crystal; symmetry; system; measured; method; remark; result
RbV3O8; P21/m; -; -; r²SCAN; -; largest spin moment on one atom 0.000 μB
Sr2HfSnO6; I4/m; -; -; revTPSS; -; mean electron mass 0.37 electron masses
In8SeSTe6; Cmm2; +3% uniaxial strain along [001]; -; PBE0; -; theoretical band gap 1.2 eV
ordered Cd0.5Hg0.5Se; P-4m2; -; -; RPBE; -; volume 32 Å³ per atom
AlGe2TaO6; Fm-3m; -; -; PBEsol; -; "lattice constant a 7.654 Å; density 6.654 g/cm³; mean distance to the nearest neighbour 2.043 Å; shortest distance from Al to its first shell of neighbours 1.866 Å; longest distance from Al to its first shell of neighbours 1.866 Å"
LaGdO2Te; P3m1; -; -; PW91; -; net moment 1.4 μB per atom
wurtzite GaN; P63mc; +3% biaxial strain in the (0001) plane; unstrained GaN (P63mc): hole mass 0.6 m_e (300 K); PBE+D3; -; hole mass (harmonic mean over directions) 0.361 m_e
ordered MgS0.4Se0.4Te0.2; R3m; -; -; PBEsol; -; energy of formation -1.2 eV per atom
HfSnSe4; P4/mmm; -; -; PBE; -; "density 6.734 g/cm³; mean distance to the nearest neighbour 2.846 Å; lattice constant a 4.640 Å; lattice constant c 7.020 Å; mean distance from the Sn site to its 8 nearest neighbours 3.012 Å"
hcp Rh; P63/mmc; -; -; PBEsol; without LO-TO splitting; top optical phonon 253 cm⁻¹
Re3Ir; I4/mmm; +2% biaxial strain in the (001) plane; -; PBEsol; -; theoretical band gap 0.0 eV
ordered Ta0.25Nb0.75N; Pmm2; ε_[010] = +1.5%, uniaxial; -; PBE; doubtful; hole mass (harmonic mean over directions) 0.214 m_e
PtCoNi2Si4; Pm; constrained to the PtPdNi2Si4 lattice; -; PBE; -; "mean distance to the nearest neighbour 2.353 Å; mean distance from the Co site to its 10 nearest neighbours 2.566 Å"
Mo2CoNiSi8; P2/m; -; -; PBEsol; -; density of states within about 0.4 eV of the Fermi level 0.347 states/eV per atom
ordered CdS0.5Te0.5; P3m1; -; -; PET-OMAD-S (machine-learned potential); -; "shear modulus (Hill average) 11.95 GPa; Young's modulus (Hill average) 33.08 GPa; elastic constant C11 65.65 GPa; elastic constant C12 39.42 GPa; elastic constant C13 34.32 GPa; elastic constant C33 79.68 GPa"
MoSb; Pm-3m; -; -; revPBE; -; volume 19 Å³ per atom
Ga4Al2P3Sb3; P-4m2; ε_[110] = -1.2%, uniaxial; -; GLLB-SC; -; hole mass (harmonic mean over directions) 0.147 m_e
In2SeS; P-3m1; -4.5% biaxial strain in the (0001) plane; -; PET-OMAD-S+D3(BJ) (machine-learned potential); -; volume 24 Å³ per atom
ScTe; P63/mmc; +3% strain along [0001], no Poisson relaxation; -; r²SCAN; doubtful: the average over energy may be far from the value at the Fermi level itself, and can even change the other way; density of states within about 0.2 eV of the Fermi level 0.668 states/eV per atom
InSn; C2/m; -; -; PBEsol; -; volume 26 Å³ per atom
2H-MoTe2; P63/mmc; (0001) biaxial strain, ε = +0.75%; -; rev-vdW-DF2; -; strain normal to the (0001) plane -0.384 %
KEuPd5Cu5; Cmm2; -; -; PBEsol; -; volume 17 Å³ per atom
ordered YTa0.5Nb0.5O4; Immm; external pressure of 5 GPa; -; PBE; -; volume 13 Å³ per atom
CuO; -; sheet, on the lattice of SnO; -; PBE; -; density of states within about 0.4 eV of the Fermi level 0.427 states/eV per atom